{"formula": "B2 C2 Cd3 Pb3", "sg": "P-6m2", "case": "on the lattice of Cd3B2Ge3C2", "xc": "PBE", "N(E) within ~0.2 eV of E_F [states/eV per atom]": 0.297}
{"formula": "Al1 As1 B1 Sb1", "sg": "R3m", "case": "-0.75% biaxial strain in the (0001) plane", "xc": "PBE+D3(BJ)", "N(E) within ~0.2 eV of E_F [states/eV per atom]": 0.214, "mean Fermi speed [10⁵ m/s]": 4.347, "strain energy per atom [meV per atom]": 0.721, "half-trace of the in-plane stress tensor (compression negative) [GPa]": -0.612}
{"formula": "Cu3 Ga3 Sn2", "sg": "P4mm", "xc": "PBE", "N(E) within ~0.2 eV of E_F [states/eV per atom]": 0.396}
{"formula": "indium(II) telluride-II", "xc": "r2SCAN+D3(BJ)", "N(E) within ~0.2 eV of E_F [states/eV per atom]": 0.453}